Simulation summary

Within r2SCAN meta-GGA, In4Al4As5Sb3 (space group No. 8) is found to have a lattice constant a of 28.16 Å, a lattice constant b of 4.284 Å, a lattice constant c of 7.430 Å and a β of the conventional cell of 95.03 °.

Sr5Se4Te(100) (space group No. 87) (d_slab = 14.9 Å) was studied in HSE12s+SOC, where its theoretical smallest direct gap equals 2.859 eV.

Within HSE06 hybrid DFT, a neutral Te-on-Se antisite defect (site 2 of 5) in Cd8Se7Te (space group No. 6) (32-atom simulation cell) is found to have a mean outward shift of the defect site's first shell of neighbours of 0.133 Å and a largest shift of a host atom of 0.139 Å.

Mg8LaZn4 (space group No. 139) was studied in GGA-PBEsol, where its lattice constant a equals 9.712 Å and its lattice constant c equals 5.510 Å.

tantalum disilicide (TaSi2) (space group No. 151) was studied in TPSS, where its density of states within about 0.4 eV of the Fermi level equals 0.300 states/eV per atom.

Within r2SCAN meta-GGA, a neutral Si-site vacancy (5-fold site) in Sr2Cu4ZnSi3 (space group No. 115) (relative to the pure elements, supercell of 30 atoms) is found to have a formation energy of 1.34 eV.

Within HSE06 hybrid DFT, a Cu dopant on an Ag site (4-fold site) in CaAg5F8 (space group No. 82) (on 1 of 10 sublattice sites) is found to have a net spin moment of the cell of 0.000 μB and a largest spin moment on one atom of 0.818 μB.

Cu substituting for Ir in Ru4Ir (space group R-3m) (1 in 7) was studied in HSE06 hybrid DFT, where its density of states within about 0.4 eV of the Fermi level equals 0.797 states/eV per atom.

Within MACE-MPA-0 (machine-learned potential), alpha-TeVO4(001) (space group No. 14) (d_slab = 18.1 Å) is found to have a surface energy of 0.42 J/m2.

Within r2SCAN meta-GGA, a neutral O-site vacancy (next to 2 Ni and 1 Te) in Ag3Ni3TeO8 (space group No. 12) (30-atom simulation cell) (remark: doubtful: the average over energy may be far from the value at the Fermi level itself, and can even change the other way) is found to have a spin polarisation near the Fermi level of 86.41 %.

Within HSE12s, PtCu2(001) (space group No. 141) (d_slab = 5.6 Å) (remark: doubtful: it includes the strain energy of another functional's geometry) is found to have a surface energy of 1.65 J/m2.

BaAg2SiS2Te2(100) (space group No. 5) (d_slab = 10.7 Å) was studied in HSE12s, where its ionization energy equals 5.79 eV.